Computed values

| Compound | Symmetry | Case | Theory | Remark | Result | experiment |
|---|---|---|---|---|---|---|
| MgSiN2 | R3m | -3% biaxial strain in the (0001) plane | PBE | doubtful | direction-averaged hole mass m_h (harmonic mean) 0.858 m_e | - |
| LiCuS | P6₃/mmc | +3% biaxial strain in (0001), no Poisson relaxation | r2SCAN | - | direction-averaged hole mass m_h (harmonic mean) 0.347 m_e; strain energy per atom 19.75 meV per atom; mean biaxial stress (tension positive) 6.577 GPa | - |
| In2BAlN4 | I-4 | - | r2SCAN | doubtful | direction-averaged hole mass m_h (harmonic mean) 1.091 m_e | - |
| 15R-silicon carbide | - | +1.5% biaxial strain in (0001), no Poisson relaxation | BLYP | - | direction-averaged hole mass m_h (harmonic mean) 0.522 m_e | unstrained SiC (phase not stated): hole mass 1 m_e |
| InCu₇O₄ | P2/m | - | PBE | doubtful: the gap is so narrow that the bands may be inverted | direction-averaged hole mass m_h (harmonic mean) 0.898 m_e | - |
| Mg₂BVO₆ | R3 | under uniaxial strain of -3% in the [112̄0] direction | PBEsol | - | direction-averaged hole mass m_h (harmonic mean) 2.083 m_e; strain energy per atom 6.955 meV per atom; uniaxial stress (tension positive) -7.718 GPa | - |
| BaSnZr₂O₆ | Pmm2 | -3.6% biaxial strain in (010), no Poisson relaxation | PBE | doubtful | direction-averaged hole mass m_h (harmonic mean) 1.575 m_e; strain energy per atom 39.80 meV per atom | - |
| BiNbO₄ (bismuth niobate) | Cmmm | - | PBEsol | - | direction-averaged hole mass m_h (harmonic mean) 0.349 m_e | - |
| YSc₂InN₄ | Pmm2 | (001) biaxial strain, ε = +2% | PBEsol | - | direction-averaged hole mass m_h (harmonic mean) 0.359 m_e; strain energy per atom 11.83 meV per atom; mean biaxial stress (tension positive) 7.708 GPa | - |
| Sc2GaAlN4 | R3m | - | PBE | - | direction-averaged hole mass m_h (harmonic mean) 0.652 m_e; G_H 127.1 GPa; isotropic Young's modulus in the Voigt–Reuss–Hill (VRH) scheme 317.1 GPa; elastic tensor component C11 419.7 GPa; elastic tensor component C12 121.7 GPa | - |
| Sc₂GaAlO₆ | R3 | (0001) biaxial strain, ε = +3% | PBEsol | - | direction-averaged hole mass m_h (harmonic mean) 1.051 m_e; strain energy per atom 23.15 meV per atom; mean biaxial stress (tension positive) 11.90 GPa | - |
| SiO₂ (silica) | C2/c | -2.25% uniaxial deformation along [100], cell otherwise fixed | GLLB-SC | doubtful | direction-averaged hole mass m_h (harmonic mean) 3.922 m_e | - |
| HgGa₂S₄ (mercury thiogallate) | Aem2 | - | PBE | doubtful | direction-averaged hole mass m_h (harmonic mean) 0.937 m_e | - |
| orthorhombic silicon disulfide | Ibam | -2.25% uniaxial deformation along [010], cell otherwise fixed | PBE+D3 | - | direction-averaged hole mass m_h (harmonic mean) 1.473 m_e; strain energy per atom 0.706 meV per atom; uniaxial stress (tension positive) -0.432 GPa | - |
| ordered W₀.₇₅Mo₀.₂₅O₃ | P4 | under uniaxial strain of -3% in the [001] direction | PBE | - | direction-averaged hole mass m_h (harmonic mean) 2.574 m_e; strain energy per atom 6.136 meV per atom; uniaxial stress (tension positive) -4.932 GPa | - |
| ordered Hf₀.₇₅Zr₀.₂₅O₂ | P4̄m2 | - | PBE | doubtful | direction-averaged hole mass m_h (harmonic mean) 1.284 m_e | - |
| Y₉Sc₂InN₁₂ | C2/m | under uniaxial strain of +1% in the [001] direction | PBE | - | direction-averaged hole mass m_h (harmonic mean) 0.438 m_e; strain energy per atom 1.244 meV per atom; uniaxial stress (tension positive) 2.948 GPa | - |
| CuGaCl₄ | C2/m | - | PBE+D3(BJ) | doubtful | direction-averaged hole mass m_h (harmonic mean) 5.733 m_e | - |
| Cs₃YBr₆ | Fm3̄m | P = 6 GPa | LDA | doubtful | direction-averaged hole mass m_h (harmonic mean) 0.696 m_e | - |
| InAlZnO₄ | R3m | +2% biaxial strain in (0001), no Poisson relaxation | LDA | doubtful | direction-averaged hole mass m_h (harmonic mean) 2.078 m_e | - |
| GaB₂AsSb₂ | Imm2 | - | WC | - | direction-averaged hole mass m_h (harmonic mean) 0.163 m_e | - |
| ordered Ge₀.₅Si₀.₅O₂ | C2 | -1.5% uniaxial deformation along [001], cell otherwise fixed | PBEsol | - | direction-averaged hole mass m_h (harmonic mean) 4.211 m_e | - |
| Bi₂ScAlO₆ | P4/mmm | - | r2SCAN | doubtful | direction-averaged hole mass m_h (harmonic mean) 1.488 m_e | - |
| ordered Ge₀.₁₂₅Si₀.₈₇₅ | R3m | under uniaxial strain of -1.5% in the [0001] direction | PBEsol | - | direction-averaged hole mass m_h (harmonic mean) 0.212 m_e; strain energy per atom 2.522 meV per atom; uniaxial stress (tension positive) -2.617 GPa | - |
| HfTiO4 | Pmmm | - | r2SCAN | - | direction-averaged hole mass m_h (harmonic mean) 2.142 m_e | - |
| Hg₂FI | I4mm | - | r2SCAN | - | direction-averaged hole mass m_h (harmonic mean) 0.723 m_e | - |
| TiSi2O6 | C222 | - | r2SCAN | - | direction-averaged hole mass m_h (harmonic mean) 2.073 m_e | - |
| MgInAlO₄ | R3m | under uniaxial strain of +1% in the [11̄00] direction | PBE | doubtful | direction-averaged hole mass m_h (harmonic mean) 2.680 m_e | - |
| Zr2SSe3 | - | sheet | PBEsol | - | direction-averaged hole mass m_h (harmonic mean) 0.185 m_e | - |
| SrPbTi2O6 | P4/mmm | -1.2% biaxial strain in the (001) plane | PBE | doubtful | direction-averaged hole mass m_h (harmonic mean) 1.413 m_e | - |
| Cu₂InAlO₄ | C2/m | (001) biaxial strain, ε = -0.5% | PBEsol | doubtful | direction-averaged hole mass m_h (harmonic mean) 3.228 m_e | - |
| ScBiSe₂Te | R3m | - | PBE+D3(BJ) | - | direction-averaged hole mass m_h (harmonic mean) 0.417 m_e; G_H 24.50 GPa; isotropic Young's modulus in the Voigt–Reuss–Hill (VRH) scheme 60.66 GPa; elastic tensor component C11 82.23 GPa; elastic tensor component C12 22.53 GPa | - |